{"compound": "AgSbTe", "space_group": "Pnma", "method": "SevenNet-l3i5 (machine-learned potential)", "enthalpy of formation [eV/atom]": -0.06}
{"compound": "orthorhombic SbNS2Cl6", "space_group": "Immm, no. 71", "method": "PET-OMAD-S+D3(BJ) (machine-learned potential)", "enthalpy of formation [eV/atom]": -0.49}
{"compound": "PtZrSnSe6", "space_group": "P312", "method": "vdW-DF-cx", "remark": "doubtful: it includes the strain energy of another functional's geometry", "enthalpy of formation [eV/atom]": -0.64}
{"compound": "tetragonal Ni12CoFe3", "space_group": "P4/mmm, no. 123", "method": "HSE06", "enthalpy of formation [eV/atom]": -0.22}